First-principles data

When bond cleavage in CH3OH* yielding CH3O* and H* on the (0001) facet of Ru after preadsorption of 1.3 C5H4Et per nm² (simulation cell of 1.59 nm² in the surface plane) is calculated with r2SCAN+rVV10//rev-vdW-DF2 (remark: the same calculation in rev-vdW-DF2 missed its lab check on clean surfaces' barriers; the clean surface's cell may differ in width), the ΔETS relative to the clean surface (gas-phase reference for both) is -0.12 eV.
We ran r2SCAN+rVV10//rev-vdW-DF2 on dissociation of adsorbed HI into H* and I* on Mo(110) at an I precoverage of 6.2 nm⁻² (simulation cell of 1.12 nm² in the surface plane) (remark: the same calculation in rev-vdW-DF2 missed its lab check on clean surfaces' barriers; the clean surface's value is doubtful) and found that its ΔETS relative to the clean surface (gas-phase reference for both) is 0.80 eV.